Formula  Symmetry  System  Theory  Result
CsRbTeSe4  Cm  -  r2SCAN meta-GGA  lattice constant a 11.53 angstrom; lattice parameter b 8.816 angstrom; c 5.359 angstrom
MoWN2  P-6m2  neutral N vacancy (next to 6 Mo), 32-atom cell, from the pure elements  DFT (PBEsol)  formation enthalpy 0.57 eV